bare NiAl(110), surface Al atom (bonded to 6 Ni and 3 Al, and to N of the adsorbate; 0.2 Å above the adsorbate-free surface's top heavy atom) beside intact adsorbed SiH3(NEt2), coverage 1.08 per nm² by PBEsol ΔSCF on r2SCAN+rVV10 geometries (remark: its lab check passed, but had no case like this; its calibration, in a metal, may not carry over) -> core-level Al 2p3/2 binding energy (from the Fermi level, calibrated to one measured line) 72.90 eV
clean α-Al₂O₃(0001) surface, surface Al atom (bonded to 3 O, and to Cl of the adsorbate; 0.4 Å above the adsorbate-free surface's top heavy atom) beside intact adsorbed AlMe2Cl, coverage 0.73 × 10¹⁴ cm⁻² by r2SCAN ΔSCF on r2SCAN+rVV10 geometries (remark: its lab check passed, but had no case like this; its calibration, in a metal, may not carry over) -> core-level Al 2p3/2 binding energy (from the vacuum level of the adsorbate-free surface, calibrated to one measured line) 79.08 eV
bare RuAl(110), surface Al atom (bonded to 6 Ru and 4 Al, and to Ta of the adsorbate; 0.1 Å below the adsorbate-free surface's top heavy atom; one of 2 alike) beside intact adsorbed Ta(NMe2)5, coverage 1.00 per nm² by RPBE ΔSCF on r2SCAN+rVV10 geometries (remark: its lab check passed, but had no case like this; its calibration, in a metal, may not carry over; at best metastable, as a reacted form is lower) -> core-level Al 2p3/2 binding energy (from the Fermi level, calibrated to one measured line) 71.80 eV
(101) surface of α-cristobalite SiO₂ with a single-silanol density of 4.9 nm⁻², Al atom (bonded to 3 O, and to O of the surface) of intact adsorbed Al(OMe)3, coverage 0.61 × 10¹⁴ cm⁻² by PBEsol ΔSCF on r2SCAN+rVV10 geometries (remark: its lab check passed, but had no case like this; its calibration, in a metal, may not carry over) -> core-level Al 2p3/2 binding energy (from the vacuum level of the adsorbate-free surface, calibrated to one measured line) 79.50 eV
AlN(0001) with 0.75 F per top-layer Al atom, surface Al atom (bonded to 3 N, and to Cl of the adsorbate; 1.7 Å below the adsorbate-free surface's top heavy atom; one of 2 alike) beside intact adsorbed HfCl4, coverage 1.00 × 10¹⁴ cm⁻² by HSE06 ΔSCF on r2SCAN+rVV10 geometries (remark: its lab check passed, but had no case like this; the slab has an unscreened polarization field; the slab's own field lowers the top's lines by roughly 0.55 eV against the substrate's; its calibration, in a metal, may not carry over; a bond of the surface opens) -> core-level Al 2p3/2 binding energy (from the vacuum level of the adsorbate-free surface, calibrated to one measured line) 80.39 eV
bare Al(111), surface Al atom (bonded to 6 Al, and to Mo of the adsorbate; 0.4 Å above the adsorbate-free surface's top heavy atom) beside reacted MoO2Cl2 (split into ClMo (on Al), 2 × O (on Al) and Cl (on Al)), coverage 0.91 per nm² by PBEsol ΔSCF on r2SCAN+rVV10 geometries (remark: its lab check passed, but had no case like this; other products may be lower) -> core-level Al 2p3/2 binding energy (from the Fermi level, calibrated to one measured line) 72.75 eV, core-level Al 2p3/2 binding-energy shift (relative to the substrate's own line) 0.11 eV
H–Si(100)(2×1) with one Si–H bond per dimer atom, Al atom (in C2H6Al; bonded to 2 C, and to Si of the surface) of reacted AlHMe2 (inserted into a surface Si-Si bond), coverage 0.85 × 10¹⁴ cm⁻² by r2SCAN ΔSCF on r2SCAN+rVV10 geometries (remark: its lab check passed, but had no case like this; its calibration, in a metal, may not carry over; other products may be lower) -> core-level Al 2p3/2 binding energy (from the vacuum level of the adsorbate-free surface, calibrated to one measured line) 77.59 eV
monoclinic HfO₂(1̄11) hydroxylated to 2.3 bridged and 2.3 terminal OH groups/nm², Al atom (bonded to 3 C, and to 2 O of the surface) of intact adsorbed AlMe3, coverage 0.76 × 10¹⁴ cm⁻² by r2SCAN ΔSCF on r2SCAN+rVV10 geometries (remark: its lab check passed, but had no case like this; its calibration, in a metal, may not carry over) -> core-level Al 2p3/2 binding energy (from the vacuum level of the adsorbate-free surface, calibrated to one measured line) 78.25 eV